Simulation summary

- ScGe2TaO8 [I-4m2], neutral H interstitial, 24-atom cell: r2SCAN maximum host-atom displacement 0.665 Å
- monoclinic Ba3 O6 W1 [C2/m, monoclinic], rubidium substitutional on barium (5-fold site), 1 in every 12 substituted: DD-r²SCANH (remark: doubtful: the k-mesh, or the interpolation on it, may be too coarse) calculated largest energy gap near the Fermi level 3.951 eV, calculated highest occupied to lowest unoccupied eigenvalue gap 0.751 eV
- monoclinic O3 V2 [C2/m, monoclinic], (100)-oriented surface, film thickness 19.9 Å: PBEsol density of states N(E) averaged over approximately E_F ± 0.2 eV 0.528 states/eV per atom
- hexagonal Co1 Ge1 Ni1 [P-62m, hexagonal], (10-10)-oriented surface, film thickness 11.4 Å: PBEsol+DMFT largest lasting magnetic moment of any d shell in the paramagnetic regime 1.074 Bohr magnetons, largest instantaneous d-shell magnetic moment 1.639 Bohr magnetons, m*/m_band 2.559